Compound	Space group	Case	Theory	Mean nearest-neighbor separation [angstrom]	Slab thickness d between the centres of the outermost atoms [angstrom]	Smallest interatomic separation [angstrom]
zirconium nickel germanide (Zr2NiGe2)	#12	(010) face, 7.9 Å film	r2SCAN	2.504	6.359	2.277
SiS2	Pna21	(110) surface, 13.9 Å film	HSE06	2.090	13.78	1.958